At the r²SCAN+rVV10 level, CuCdGaS3 in Cc shows a shear modulus of 28 GPa and an elastic modulus (E) of 74 GPa.
At the r2SCAN meta-GGA level, Sr2MgAg2 in P4/mbm shows a shear modulus of 13 GPa and an elastic modulus (E) of 34 GPa.
At the r2SCAN meta-GGA level, Sr3AgSn3 in C2/m shows a shear modulus of 27 GPa and an elastic modulus (E) of 66 GPa.
According to r2SCAN meta-GGA, La3GaSi3 in Imm2 has a shear modulus of 49 GPa and an elastic modulus (E) of 121 GPa.